According to G0W0@ωB97X-D3(BJ)//ωB97X-D3(BJ), gaseous SnMe3(OCH2CF3) (name: trimethyl(2,2,2-trifluoroethoxo)tin) (remark: not checked against measurements) has a binding energy of occupied level 14 counted down from the HOMO, degenerate levels counted once of 16.8 eV, a binding energy of occupied level 15 counted down from the HOMO, degenerate levels counted once of 18.6 eV, a binding energy of occupied level 16 counted down from the HOMO, degenerate levels counted once of 20.0 eV, a binding energy of occupied level 17 counted down from the HOMO, degenerate levels counted once of 21.9 eV, a binding energy of occupied level 18 counted down from the HOMO, degenerate levels counted once of 22.2 eV and a binding energy of occupied level 19 counted down from the HOMO, degenerate levels counted once of 22.7 eV. According to G0W0@ωB97X-D3(BJ)//ωB97X-D3(BJ), gaseous Sb(NEtMe)2(OH) (name: bis(ethylmethylamido)(hydroxo)antimony) (remark: not checked against measurements) has a binding energy of occupied level 14 counted down from the HOMO, degenerate levels counted once of 16.2 eV, a binding energy of occupied level 15 counted down from the HOMO, degenerate levels counted once of 17.9 eV, a binding energy of occupied level 16 counted down from the HOMO, degenerate levels counted once of 19.3 eV, a binding energy of occupied level 17 counted down from the HOMO, degenerate levels counted once of 19.7 eV, a binding energy of occupied level 18 counted down from the HOMO, degenerate levels counted once of 21.7 eV and a binding energy of occupied level 19 counted down from the HOMO, degenerate levels counted once of 23.9 eV. At the G0W0@ωB97X-D3(BJ)//ωB97X-D3(BJ) level, gaseous TeHPh (name: hydrido(phenyl)tellurium) (remark: not checked against measurements) shows a binding energy of occupied level 14 counted down from the HOMO, degenerate levels counted once of 20.3 eV, a binding energy of occupied level 15 counted down from the HOMO, degenerate levels counted once of 23.7 eV and a binding energy of occupied level 16 counted down from the HOMO, degenerate levels counted once of 26.5 eV. According to G0W0@ωB97X-D3(BJ)//ωB97X-D3(BJ), gaseous GaMe2(nPr) (name: dimethyl(propyl)gallium) (remark: not checked against measurements) has a binding energy of occupied level 14 counted down from the HOMO, degenerate levels counted once of 25.2 eV and a binding energy of occupied level 15 counted down from the HOMO, degenerate levels counted once of 25.3 eV. At the G0W0@ωB97X-D3(BJ)//ωB97X-D3(BJ) level, gaseous AlF3(thf) (name: trifluoro(tetrahydrofuran)aluminium) (remark: not checked against measurements) shows a binding energy of occupied level 14 counted down from the HOMO, degenerate levels counted once of 18.6 eV, a binding energy of occupied level 15 counted down from the HOMO, degenerate levels counted once of 19.0 eV, a binding energy of occupied level 16 counted down from the HOMO, degenerate levels counted once of 21.2 eV, a binding energy of occupied level 17 counted down from the HOMO, degenerate levels counted once of 21.4 eV, a binding energy of occupied level 18 counted down from the HOMO, degenerate levels counted once of 25.4 eV and a binding energy of occupied level 19 counted down from the HOMO, degenerate levels counted once of 26.5 eV. According to G0W0@ωB97X-D3(BJ)//ωB97X-D3(BJ), gaseous Al(C5Me5)Me2 (name: dimethyl(pentamethylcyclopentadienyl)aluminium) (remark: not checked against measurements) has a binding energy of occupied level 14 counted down from the HOMO, degenerate levels counted once of 15.4 eV, a binding energy of occupied level 15 counted down from the HOMO, degenerate levels counted once of 15.6 eV, a binding energy of occupied level 16 counted down from the HOMO, degenerate levels counted once of 17.0 eV, a binding energy of occupied level 17 counted down from the HOMO, degenerate levels counted once of 20.1 eV, a binding energy of occupied level 18 counted down from the HOMO, degenerate levels counted once of 21.1 eV and a binding energy of occupied level 19 counted down from the HOMO, degenerate levels counted once of 22.8 eV. According to G0W0@ωB97X-D3(BJ)//ωB97X-D3(BJ), gaseous InMe2(tBu) (name: (tert-butyl)dimethylindium) (remark: not checked against measurements) has a binding energy of occupied level 14 counted down from the HOMO, degenerate levels counted once of 23.9 eV and a binding energy of occupied level 15 counted down from the HOMO, degenerate levels counted once of 25.0 eV. At the G0W0@ωB97X-D3(BJ)//ωB97X-D3(BJ) level, gaseous Zn(CH2tBu)Cl (name: chloro(neopentyl)zinc) (remark: not checked against measurements) shows a binding energy of occupied level 14 counted down from the HOMO, degenerate levels counted once of 18.1 eV, a binding energy of occupied level 15 counted down from the HOMO, degenerate levels counted once of 21.8 eV, a binding energy of occupied level 16 counted down from the HOMO, degenerate levels counted once of 22.5 eV, a binding energy of occupied level 17 counted down from the HOMO, degenerate levels counted once of 24.0 eV and a binding energy of occupied level 18 counted down from the HOMO, degenerate levels counted once of 25.9 eV.